According to Tersoff (force field), ordered Ge0.125Si0.875 (P-43m, cubic) (-3.6% (001) biaxial strain, out-of-plane dimension fixed) has a lowest optical-branch frequency at the BZ center (negative for an imaginary mode) of 195.7 cm-1.
At the PET-OMat-S (machine-learned potential) level, Ni3Cu3Sn2 (R3m, rhombohedral) shows a lowest optical-branch frequency at the BZ center (negative for an imaginary mode) of 51.84 cm-1.
At the DFT (PBE) level, SiGe (Pmma) (+2.4% biaxial strain in the (100) plane) shows a lowest optical-branch frequency at the BZ center (negative for an imaginary mode) of 103.3 cm-1.
At the DFT (r2SCAN) level, LaAl6 (Pm-3m, cubic) shows a lowest optical-branch frequency at the BZ center (negative for an imaginary mode) of -75.22 cm-1.
According to DFT (r2SCAN), antiperovskite Ca3PbO (Pm-3m, cubic) (-1% axial strain in the [110] direction) has a lowest optical-branch frequency at the BZ center (negative for an imaginary mode) of 95.82 cm-1.
At the PET-OMat-S (machine-learned potential) level, Mn2SiMoO7 (Cm) shows a lowest optical-branch frequency at the BZ center (negative for an imaginary mode) of 84.69 cm-1.
According to SevenNet-l3i5+D3(BJ) (machine-learned potential), PbGeO4 (Cmmm, orthorhombic) has a lowest optical-branch frequency at the BZ center (negative for an imaginary mode) of 73.26 cm-1.
At the DFT (PBEsol) level, WSiC2 (P3m1, trigonal) ((0001) in-plane biaxial strain of +0.75%) shows a lowest optical-branch frequency at the BZ center (negative for an imaginary mode) of 148.4 cm-1.
According to DFT (r2SCAN), an ultrathin sheet of Bi2SSeTe has a lowest optical-branch frequency at the BZ center (negative for an imaginary mode) of 39.96 cm-1.
At the DFT (PBEsol) level, ferroelectric orthorhombic hafnium oxide (+1% axial strain in the [100] direction) shows a lowest optical-branch frequency at the BZ center (negative for an imaginary mode) of 123.2 cm-1, a mean electronic dielectric constant ε∞ of 5.073 and an isotropically averaged refractive index n(λ → ∞) of 2.252. Experiment gives unstrained HfO2 (phase not stated) an electronic permittivity of 4 (refractive index squared) and a refractive index of 1.95 (infrared).
According to DFT (PBE), AgCuNiIn (F-43m, cubic) has a lowest optical-branch frequency at the BZ center (negative for an imaginary mode) of 114.2 cm-1.
At the PBE+D3(BJ) level, trigonal tellurium (P3_221, trigonal) ((0001) in-plane biaxial strain of -0.75%) shows a lowest optical-branch frequency at the BZ center (negative for an imaginary mode) of 80.21 cm-1.